Calculated properties

PBE+D4 predicts that Cd2Hg2SeSTe2 (space group Pmm2) (-2.25% biaxial strain in the (010) plane) has a volume per atom of 30.5 Å³ per atom.
PET-OMat-S (machine-learned potential) predicts that Ag2Al3 intermetallic (space group P-3m1) (-3% uniaxial strain along [0001]) has a volume per atom of 18.1 Å³ per atom.
WC predicts that PdCoGe4 (palladium cobalt germanide) (space group R-3m) (at 10 GPa) has a computed energy gap of 0.00 eV.
PBEsol gives InF3 (indium fluoride) (space group R-3c) a Hill-averaged shear modulus GH of 20.26 GPa, a Hill-averaged Young's modulus of 43.94 GPa, a C11 of 37.63 GPa, a C12 of -9.50 GPa, a C13 of 19.44 GPa and a C33 of 63.10 GPa.